DFT results

ZrHf3O8 (Cmmm) / LDA (remark: doubtful) / E_form: -3.78 eV/atom
PbAlGeH (P3m1) / PBEsol / E_form: 0.14 eV/atom